DFT results

rhombohedral Ag2 Bi1 Nb1 O6 (space group R3) was studied in GGA-PBEsol, where its V/N equals 13.6 Å^3/atom.
Within r²SCAN, the (100) surface of Ru2GeSi (space group P21) (19.2 Å film) is found to have an E_surf of 1.94 J/m².
Within GGA-PBEsol, Co2Cu (space group P2/m) is found to have an electronic density of states near the Fermi level (within about 0.2 eV) of 1.105 states/eV per atom, a spin polarization around the Fermi energy of -70.33 % and a largest single-site spin moment (m_max) of 1.673 Bohr magnetons.
the orthorhombic Ga2 La1 Ni1(100) surface (space group Cmmm) (8.5 Å film) was studied in r²SCAN, where its E_vac − EF equals 3.78 eV.